Computed values

amorphous InGaZnO4, O atom (bonded to 3 In; 3.65 Å from the defect) at interstitial H (charge +1; as a hydroxyl; nearest metals Zn at 2.3 Å, Zn at 2.3 Å, Zn at 2.5 Å, In at 2.6 Å and Ga at 2.9 Å) | LAK on r²SCAN geometries (remark: such values missed their lab check; a learned potential made the glass) | quadrupole coupling C_Q of ¹⁷O: 4.45 MHz